First-principles data

r²SCAN+rVV10 run on antipolar orthorhombic Pbca ZrO₂ with a scandium cation fraction of 12.5% and a compensating oxygen-vacancy concentration of 3.12% of O sites, ε_xx = ε_yy = 0% referred to the polar phase's (001) plane, this phase's own lowest-energy orientation, one SQS realization, Zr₂₈Sc₄O₆₂ (remark: not checked against measurements) finished: shortest edge of the pseudocubic cell = 5.064 Å, middle edge of the pseudocubic cell = 5.097 Å, longest edge of the pseudocubic cell = 5.232 Å
HSE06 on r²SCAN geometries run on Ga-Zn-O in the amorphous phase (Ga:Zn at. ratio 2:1), Ga atom (bonded to 4 O and 1 H; to 4 O without the defect; 1.75 Å from the defect) at an O vacancy with one H 3.6 Å away (charge -1; as H on metal; the missing O was bonded to 2 Ga and 1 Zn; the metals nearest to the vacant site are Ga at 1.5 Å, Ga at 1.6 Å, Zn at 2.1 Å, Ga at 3.2 Å and Ga at 3.2 Å) (remark: such values missed their lab check; a learned potential made the glass; metals trap two of the electrons; includes a lasting rearrangement of the glass) finished: quadrupole coupling C_Q of ⁷¹Ga = -19.6 MHz
PBEsol on HSE06 geometries run on periclase (magnesium oxide), Ga–Sc complex (Ga_{Mg}–Sc_{Mg}), charge +1, spin 1/2, about C2v symmetry, nucleus: Sc with 6 O at 2.09 to 2.12 Å, part of the defect, 3.07 Å from the atom with the most spin (remark: this charge is never the stable one) finished: net spin on the atom (in its Voronoi cell) = 0.002 electrons
transition-state theory with Eckart tunneling on PBE0-D3(BJ)//ωB97X-D3(BJ) run on gas-phase addition MoO2Cl2 + SiCl(CH3)3 → MoO(Si(CH3)3(O))Cl3 (remark: not checked against measurements; may be far slower at low pressure) finished: log10 of the rate constant in cm³ molecule⁻¹ s⁻¹ (100 °C, high-pressure limit) = -27.4, log10 of the rate constant in cm³ molecule⁻¹ s⁻¹ (200 °C, high-pressure limit) = -24.9, log10 of the rate constant in cm³ molecule⁻¹ s⁻¹ (300 °C, high-pressure limit) = -23.3, log10 of the rate constant in cm³ molecule⁻¹ s⁻¹ (400 °C, high-pressure limit) = -22.1
rev-vdW-DF2//r²SCAN+rVV10 run on CaF2(111), reaction CaI* + F* → Ca vacancy + CaFI(g) at a top Ca atom (originally bonded to 7 F), 1.52 nm² cell (remark: not checked against measurements) finished: desorption energy of the etch product = 5.75 eV
PBEsol run on clean Σ9 (221)[11̄0] symmetric tilt boundary of fcc Cu, laterally clamped tension normal to the boundary at 0 K, bicrystal with 40 sites, least width 2.5 Å, boundary spacing 12 Å, 450 eV energy cutoff, clean bicrystal length as gauge length, tension counted positive (remark: not fully relaxed) finished: normal stress (at 21% strain) = 11.7 GPa
r²SCAN-D4//ωB97X-D3(BJ) run on gas-phase ligand-exchange reaction RuCl₄ + SiH(CH₃)₃ → RuHCl₃ + SiCl(CH₃)₃ (remark: not checked against measurements; a ground state's spin is unsure) finished: reaction enthalpy at 298 K = -86.0 kJ/mol
binary-encounter-Bethe (BEB) theory on G0W0 levels//ωB97X-D3(BJ) run on gaseous BMe3(PMe3), name: trimethyl(trimethylphosphine)boron (remark: not checked against measurements) finished: electron energy at the peak of the ionization cross section = 68 eV
PBE0-D3(BJ) on r²SCAN+rVV10 geometries run on amorphous phase of HfAl₂O₅, reaction Hf-O + H2 → Hf-H + H-O of one molecule with one Hf-O bond, for one 2 Å bond chosen as representative, with 7 O around the Hf under attack and 1 Al plus 2 Hf around the leaving O, at 103° and 121° to the bond (remark: a learned potential made the glass; the attacked bond doesn't fully break) finished: calculated gap of the cell at Γ (at the transition state) = 5.64 eV, calculated gap of the cell at Γ (in the product) = 5.42 eV
r2SCAN run on regular Si atom (as a self-trapping site) near the interface of SiO2 on Si3N4, 5.4 Å into the amorphous Si3N4 from interface 1, at a site bonded to 4 N, Fermi level at the VBM of amorphous Si3N4 (remark: one site in one model; the carrier is trapped on other atoms nearby; not checked against measurements) finished: formation energy from the neutral site as built (charge -1) = 2.56 eV
PBE0-D3(BJ)//ωB97X-D3(BJ) run on gas-phase conversion of Cu(acac) to CuH(CH₃O)(acac) by oxidative addition of CH₃OH, acac: acetylacetonate (remark: the same calculation in ωB97M-V missed its lab check on activation energies; the saddle lies below the product) finished: activation enthalpy at 298 K (from separated reactants, singlet path) = 93.2 kJ/mol
harmonic transition-state theory on r²SCAN+rVV10//rev-vdW-DF2 run on reaction Rh(EtCp)(chd)* → Rh(EtCp)* + chd* on Rh(211) precovered with 1.1 (EtCp) per nm², 1.78 nm² cell, chd: 1,3-cyclohexadiene (remark: the same calculation in rev-vdW-DF2 missed its lab check on clean surfaces' barriers; DFT didn't follow the whole path; the slab's lower magnetic state isn't used; may be too fast, as any rise to the separated fragments isn't counted) finished: log10 of the reaction probability per collision from the gas (300 °C, if the layer doesn't block it) = 0.0